{"compound": "NaVO2S", "space_group": "P4/mmm", "system": "on the lattice of NaTaO2S", "method": "DFT (PBE)", "theoretical band gap [eV]": 0.00}
{"compound": "Cl8ScTa", "space_group": "P2", "system": "applied [010]–[100] shear of +2.25%", "method": "r2SCANh", "theoretical band gap [eV]": 3.04}
{"compound": "BP", "space_group": "Fm-3m", "method": "HSEsol", "theoretical band gap [eV]": 0.00, "expt.": "BP (phase not stated): band gap = 2.1 eV (approximate value)"}
{"compound": "NbO4Ti", "space_group": "Pca21", "system": "biaxially strained by -3.6% in the (100) plane, cell otherwise fixed", "method": "DFT (PBE)", "theoretical band gap [eV]": 0.00}